Task: estimate the DFT (r2SCAN) result for a Ga vacancy near the interface of Al2O3 on As-terminated In0.5Ga0.5As(001) (5.4 Å into the In0.5Ga0.5As from interface 2, the lower As-terminated (001) face of In0.5Ga0.5As against Al2O3, at a site bonded to 4 As) (remark: one site in one model; shallow levels aren't counted; the defect moves or rebonds away from this site).
Answer: stable charge across the gap of In0.5Ga0.5As 1 e